Computed values

Calculations on InKCl$_{3}$ [R$\bar{3}$] with DFT-LDA (remark: without LO-TO splitting) yield a top optical phonon of 261 cm⁻¹.